HSE06 predicts that the (100) surface plane of tetragonal InLa2Pd2 (P4/mbm) (film thickness 7.8 Å) (remark: doubtful: it includes the strain energy of another functional's geometry) has an E_surf of 1.16 J m-2. PET-OMat-S (machine-learned potential) predicts that the (110) surface plane of tetragonal CrRu5Si4 (P4/mmm) (film thickness 8.2 Å) (remark: not the ground state) has an E_surf of 1.79 J m-2. MACE-MPA-0 (machine-learned potential) gives the (110) surface plane of tetragonal Cu3PdPt2 (P4/mmm) (film thickness 5.8 Å) an E_surf of 1.59 J m-2. PBEsol predicts that the (110) surface of MgBeSe2 (I-42d) (8.0 Å film) has an E_surf of 0.52 J m-2.